Calculations on the vacancy-F pair (Vac_Si–F_C) in 4H-silicon carbide (4H polytype, charge +2, spin 3/2, on the hexagonal site of Si and the quasi-cubic site of C, about Cs symmetry, nucleus: C with 4 Si at 1.88 to 1.89 Å, 2.91 Å from the atom with the most spin, mean of 2 alike) with HSE (remark: a state with opposed spins is lower; not HSE06's ground state) yield a smallest-magnitude principal value of the ¹³C hyperfine tensor of 4.83 MHz, a ¹³C hyperfine tensor eigenvalue with the second-largest absolute value of 4.94 MHz, a ¹³C hyperfine tensor eigenvalue with the largest absolute value of 9.57 MHz and a core-polarization contribution to the ¹³C isotropic hyperfine coupling constant of -1.50 MHz.

Calculations on F on a lattice site (F_C) in C (carbon) (Fd-3m, #227) (charge 0, spin 3/2, about C3v symmetry, nucleus: C with 4 C at 1.47 to 1.55 Å, 1.47 Å from the atom with the most spin, mean of 3 alike) with HSE (remark: a state with opposed spins is lower; not HSE06's ground state) yield a smallest-magnitude principal value of the ¹³C hyperfine tensor of -9.76 MHz, a ¹³C hyperfine tensor eigenvalue with the second-largest absolute value of -10.9 MHz, a ¹³C hyperfine tensor eigenvalue with the largest absolute value of -11.6 MHz and a core-polarization contribution to the ¹³C isotropic hyperfine coupling constant of 1.19 MHz.